Calculated properties

The neutral V_Rh defect in tetragonal Cu2PtRh [P4/mmm] (32-atom cell, from the pure elements) was studied in r²SCAN, where its energy of formation equals 0.70 eV. Al3PO7 [R3m] was studied in r²SCANh, where its calculated widest DOS gap near the Fermi level E_F equals 7.229 eV and its calculated HOMO-LUMO energy gap ΔE_HL equals 7.229 eV. The (100) face of tetragonal Cu2RuTa [I4/mmm] (9.1 Å film) was studied in HSE06, where its near-Fermi-level density of states (DOS, window half-width ≈ 0.2 eV) equals 0.366 states/eV per atom. Within r²SCAN, monoclinic ZnIrZr2 [P21/m] is found to have a cell length a of 5.617 Å, a b of 4.340 Å, a cell parameter along the c axis of 6.739 Å, a crystal density of 9.748 g/cc, a mean nearest-neighbour (NN) spacing of 2.730 Å and a lattice angle β of the conventional cell of 114.1 deg. Within r²SCAN, triclinic Bi2Ba5P [P-1] is found to have a cell length a of 8.122 Å, a b of 9.288 Å and a cell parameter along the c axis of 10.36 Å. Within GW (G0W0 from r²SCAN), trigonal Zn3Cd2MgS6 [P31m] is found to have a calculated energy gap of 3.28 eV. The neutral Mg_Mn defect in rhombohedral MnMgC2O6 [R-3] (40-atom cell) was studied in PBEsol+DMFT, where its maximum dynamically screened moment of a d shell in the paramagnetic state equals 4.867 μB and its max. instantaneous d moment equals 4.880 μB. Within optB88-vdW, a thin film exposing the (110) face of AlZn2La3 (about 13 Å thick) is found to have a near-Fermi-level density of states (DOS, window half-width ≈ 0.2 eV) of 0.861 states/eV per atom.